| formula | symmetry | method | remark | result | experiment |
|---|---|---|---|---|---|
| CrAs2 | Pnnm | r2SCAN | not the ground state; doubtful: it relaxed to a cell whose proportions differ from the given one's by over 8% | volume 18 Å³ per atom | - |
| ZnAgCu | P3m1 | HSE06 | - | computed band gap 0.0 eV | - |
| ordered Hf0.5Ti0.5O2 | No. 141 | HSE06+BSE | - | binding energy of the lowest direct exciton 0.497 eV; refractive index at 589 nm with excitons 2.246 | Hf0.5Ti0.5O2 (orthorhombic, Pbcn): refractive index = 2.08 (film, at 550 nm, as deposited, XPS Hf:Ti 0.48:0.52) |
| Zn2HgMgTe4 | No. 115 | PBEsol | - | formation energy -0.4 eV per atom | - |